r²SCAN run on Sn4Pt4Y3 (#71) finished: L* = 74, redness (a*) = -1, b* = 5, colour coordinate C* (CIELAB) = 5
r²SCAN+rVV10 run on TaAgCl6 (#148) finished: calculated SOC-corrected minimum direct gap = 2.11 eV
r²SCAN run on Hf6BBi2 (#189) finished: mean Bader basin volume V_Bader of Hf = 18.0 Å³, mean Bader basin volume V_Bader of B = 16.1 Å³, mean Bader basin volume V_Bader of Bi = 30.5 Å³
r²SCAN run on V2PaCsO7 (#123) finished: valence-band hole effective mass within the ab plane = 5.6 m_0
r²SCAN run on Sn2Sr3O7 (#139), Sn-119 Mossbauer data finished: δ(Sn) relative to CaSnO3 or SnO2 = 0.01 mm/s, Sn quadrupole splitting = 0.31 mm/s, electric field gradient (EFG) V_zz at tin nuclei = -3.69 ×10²¹ V/m², η_Q(Sn) = 0.00
r²SCAN run on SnCrRh2 (#139) finished: total DOS at the Fermi energy calculated with SOC = 0.53 per eV per atom
r²SCAN shifted to the HSE06 gap+SOC run on Cs2PuO5 (P4/mmm) finished: RI (long-wavelength limit) = 1.90, high-frequency dielectric constant ε_∞ = 3.62, refractive index n (λ = 589 nm) = 2.11, birefringence Δn at long wavelengths = 0.056, birefringence Δn at 589 nm = 0.327, direct optical absorption onset E_onset at 1 μm⁻¹ = 2.01 eV
r²SCAN run on Cu5AuGe2 (I4/mmm) finished: absorption cross section per unit volume of a small sphere in water from 400 to 700 nm = 23 μm²/μm³, absorption cross section per unit volume of a small sphere in water from 700 to 1350 nm = 1.8 μm²/μm³
r²SCAN run on RbSeO2Cl (#11) finished: electric field gradient (EFG) V_zz at rubidium nuclei = -1.38 ×10²¹ V/m², η_Q(Rb) = 0.04, Rb NQCC (absolute value) = 4.46 MHz, highest NQR transition frequency for Rb = 2.23 MHz, electric field gradient (EFG) V_zz at selenium nuclei = -33.8 ×10²¹ V/m², η_Q(Se) = 0.69
r²SCAN+rVV10 run on C17H12FNO (#2) finished: shear elastic modulus = 5.8 GPa, E-modulus = 15.0 GPa, Poisson ratio = 0.30, crystallographic density D_x = 1.46 g/cm³, modulus of hydrostatic compression = 11.5 GPa, universal elastic anisotropy index = 2.9
HSE06 run on ZnNaCsBr4 (#11) finished: calculated electronic band gap = 4.95 eV
r²SCAN+rVV10 run on VS2 (#166) finished: Im ε_inter at ħω = 3 eV = 4.8, Im ε_inter at ħω = 5 eV = 11
r²SCAN run on Zr2ZnAl3 (R-3m) (remark: metallic, and in good metals electrons carry most of the heat) finished: electronic thermal conductivity from the Wiedemann–Franz law at 300 K = 34 W/(m·K), B/G ratio = 1.18, longitudinal speed of sound = 6.99 km/s, shear-wave speed c_s = 4.40 km/s, mean acoustic wave velocity = 4.85 km/s, Debye temp. = 558 K, minimum lattice thermal conductivity = 1.3 W/(m·K)
r²SCAN run on PdFe4V (#216) finished: density of states at the Fermi energy = 0.53 per eV per atom
r²SCAN run on PdZr3 (#63) finished: Drude plasma energy ħΩ_p = 2.53 eV, root-mean-square Fermi velocity = 2.22 ×10⁵ m/s, resistivity–mean free path product (ρλ) = 19.1 ×10⁻¹⁶ Ω m², ħω_p,min = 2.13 eV, max. plasma freq. = 2.87 eV, resistivity scaling figure of merit ρλ for the best axis = 15.1 ×10⁻¹⁶ Ω m²
r²SCAN run on PdRbCs2F6 (#139) finished: convex hull distance ΔE_hull = 3 meV/atom, cohesive energy E_c = 3.62 eV/atom, crystallographic density D_x = 4.67 g/cm³ [experiment: density = 4.8 g/cm³ (tetragonal, 298 K, X-ray)]